Fe₂Co₂PtNi₃ in Pmm2, No. 25, neutral vacancy on the platinum sublattice, cell size N_atoms = 32 by DFT-PBEsol => mean density of states in a window of roughly ±0.4 eV centred on EF 0.886 states/eV per atom, spin polarisation near the Fermi level -46.45 %, total magnetic moment per cell 44.17 μB, largest atomic spin magnetic moment 2.941 μB